r²SCAN run on Ti-Al compound TiAl (P4/mmm), L1_0, shear on (110) along [1-10] with the remaining stress components relaxed to zero (remark: run without spin, though a magnetic state lies lower at the highest stress) finished: length of the most stretched Ti–Al bond at 0% shear strain = 2.842 Å, length of the most stretched Ti–Al bond at 1.4% shear strain = 2.852 Å, length of the most stretched Ti–Al bond at 3.5% shear strain = 2.868 Å, length of the most stretched Ti–Al bond at 7% shear strain = 2.898 Å, length of the most stretched Ti–Al bond at 10.5% shear strain = 2.929 Å, length of the most stretched Ti–Al bond at 14% shear strain = 2.963 Å